| Formula | Symmetry | Case | Theory | Remark | Result |
|---|---|---|---|---|---|
| rocksalt YTe | - | r2SCAN lattice parameters and atomic positions | r2SCAN with spin–orbit coupling + Boltzmann transport with a constant mean free path | the same calculation in r2SCAN missed its lab check; without dispersion, so weakly bound layers or chains may lie too far apart; the lattice has imaginary phonons at 295 K in one or more functionals | ordinary weak-field Hall coefficient at 295 K (negative if electron-like) -2.88 ×10⁻¹⁰ m³/C |
| B19 CdMg | - | c > a > b | RPBE + Boltzmann transport with electron-phonon scattering | the same calculation in r2SCAN missed its lab check on Hall coefficients for a constant mean free path; may not be converged | ordinary weak-field Hall coefficient at 295 K (negative if electron-like) (field along a) 0.816 ×10⁻¹⁰ m³/C; ordinary weak-field Hall coefficient at 295 K (negative if electron-like) (field along b) 0.011 ×10⁻¹⁰ m³/C; ordinary weak-field Hall coefficient at 295 K (negative if electron-like) (field along c) 0.940 ×10⁻¹⁰ m³/C; ordinary weak-field Hall coefficient at 295 K (negative if electron-like) (averaged over directions) 0.589 ×10⁻¹⁰ m³/C; phonon-limited Hall mobility at 295 K (from the means over directions) 8.5 cm²/(V s) |
| tetragonal Be12Pd | I4/mmm, no. 139 | r2SCAN lattice parameters and atomic positions | r2SCAN + Boltzmann transport with a constant relaxation time | this method missed its lab check on Hall coefficients for a constant mean free path; a component's sign depends on the scattering that is assumed | ordinary weak-field Hall coefficient at 295 K (negative if electron-like) (field along a) 7.15 ×10⁻¹⁰ m³/C; ordinary weak-field Hall coefficient at 295 K (negative if electron-like) (field along c) 2.63 ×10⁻¹⁰ m³/C; ordinary weak-field Hall coefficient at 295 K (negative if electron-like) (averaged over directions) 5.64 ×10⁻¹⁰ m³/C |
| L12 Ir3Hf | - | - | r2SCAN + Boltzmann transport with electron-phonon scattering | this method missed its lab check on Hall coefficients for a constant mean free path | ordinary weak-field Hall coefficient at 295 K (negative if electron-like) 3.86 ×10⁻¹⁰ m³/C; phonon-limited Hall mobility at 295 K 37 cm²/(V s) |
| tetragonal TlPd2Li | I4/mmm, no. 139 | r2SCAN lattice parameters and atomic positions | PBEsol + Boltzmann transport with a constant mean free path | the same calculation in r2SCAN missed its lab check; the mean Hall coefficient's sign depends on the scattering that is assumed; so anisotropic that a polycrystal's value can lie far from the mean | ordinary weak-field Hall coefficient at 295 K (negative if electron-like) (field along a) -0.826 ×10⁻¹⁰ m³/C; ordinary weak-field Hall coefficient at 295 K (negative if electron-like) (field along c) 1.97 ×10⁻¹⁰ m³/C; ordinary weak-field Hall coefficient at 295 K (negative if electron-like) (averaged over directions) 0.104 ×10⁻¹⁰ m³/C |
| monoclinic RhNb | P2/m, no. 10 | relaxed using the r2SCAN functional, b the shortest axis and c the longest | r2SCAN with spin–orbit coupling + Boltzmann transport with a constant mean free path | the same calculation in r2SCAN missed its lab check; the lattice has imaginary phonons at 295 K in one or more functionals | ordinary weak-field Hall coefficient at 295 K (negative if electron-like) (averaged over directions) 0.605 ×10⁻¹⁰ m³/C |
| hexagonal Pd5La | P6/mmm, no. 191 | r2SCAN lattice parameters and atomic positions | r2SCAN with spin–orbit coupling + Boltzmann transport with a constant relaxation time | the same calculation in r2SCAN missed its lab check on Hall coefficients for a constant mean free path | ordinary weak-field Hall coefficient at 295 K (negative if electron-like) (field along a) 0.930 ×10⁻¹⁰ m³/C; ordinary weak-field Hall coefficient at 295 K (negative if electron-like) (field along c) 2.15 ×10⁻¹⁰ m³/C; ordinary weak-field Hall coefficient at 295 K (negative if electron-like) (averaged over directions) 1.34 ×10⁻¹⁰ m³/C |
| tetragonal Ga5CoY | P4/mmm, no. 123 | r2SCAN lattice parameters and atomic positions | LAK + Boltzmann transport with a constant mean free path | the same calculation in r2SCAN missed its lab check; the mean Hall coefficient's sign depends on the scattering that is assumed | ordinary weak-field Hall coefficient at 295 K (negative if electron-like) (field along a) 1.91 ×10⁻¹⁰ m³/C; ordinary weak-field Hall coefficient at 295 K (negative if electron-like) (field along c) -1.87 ×10⁻¹⁰ m³/C; ordinary weak-field Hall coefficient at 295 K (negative if electron-like) (averaged over directions) 0.648 ×10⁻¹⁰ m³/C |
| orthorhombic Bi2Pt | Pbca, no. 61 | structure optimized with r2SCAN, axes chosen so that c > b > a | LAK + Boltzmann transport with a constant mean free path | the same calculation in r2SCAN missed its lab check; without dispersion, so weakly bound layers or chains may lie too far apart | ordinary weak-field Hall coefficient at 295 K (negative if electron-like) (field along a) -5.75 ×10⁻¹⁰ m³/C; ordinary weak-field Hall coefficient at 295 K (negative if electron-like) (field along b) -12.1 ×10⁻¹⁰ m³/C; ordinary weak-field Hall coefficient at 295 K (negative if electron-like) (field along c) -10.1 ×10⁻¹⁰ m³/C; ordinary weak-field Hall coefficient at 295 K (negative if electron-like) (averaged over directions) -9.33 ×10⁻¹⁰ m³/C |
| hexagonal Hg3Ca | P6_3/mmc, no. 194 | r2SCAN lattice parameters and atomic positions | PBEsol + Boltzmann transport with a constant relaxation time | the same calculation in r2SCAN missed its lab check on Hall coefficients for a constant mean free path; a component's sign depends on the scattering that is assumed | ordinary weak-field Hall coefficient at 295 K (negative if electron-like) (field along a) -1.51 ×10⁻¹⁰ m³/C; ordinary weak-field Hall coefficient at 295 K (negative if electron-like) (field along c) 0.058 ×10⁻¹⁰ m³/C; ordinary weak-field Hall coefficient at 295 K (negative if electron-like) (averaged over directions) -0.989 ×10⁻¹⁰ m³/C |
| rocksalt ScAs | Fm-3m, no. 225 | - | PBEsol + Boltzmann transport with electron-phonon scattering | the same calculation in r2SCAN missed its lab check on Hall coefficients for a constant mean free path | ordinary weak-field Hall coefficient at 295 K (negative if electron-like) 1.94 ×10⁻¹⁰ m³/C; phonon-limited Hall mobility at 295 K 14 cm²/(V s) |
| NaCl-type BiLu | - | r2SCAN lattice parameters and atomic positions | r2SCAN + Boltzmann transport with a constant mean free path | this method missed its lab check; without dispersion, so weakly bound layers or chains may lie too far apart; the mean Hall coefficient's sign depends on the scattering that is assumed; the bands' parts of the mean Hall coefficient nearly cancel, so unequal scattering could change even its sign | ordinary weak-field Hall coefficient at 295 K (negative if electron-like) -10.4 ×10⁻¹⁰ m³/C |